Simulation summary

r2SCAN predicts that an O atom (bonded to 3 In and 1 Ga; 3.67 Å from the defect) at interstitial H (charge +1; as a hydroxyl; nearest metals Ga at 2.3 Å, Ga at 2.5 Å, Ga at 2.6 Å, In at 2.7 Å and In at 3.5 Å) in amorphous In-Ga-Zn oxide (In:Ga:Zn = 2:2:1) (remark: such values missed their lab check; a learned potential made the glass; includes a lasting rearrangement of the glass) has a quadrupole coupling C_Q of ¹⁷O of -3.33 MHz and a field-gradient asymmetry η of 0.88.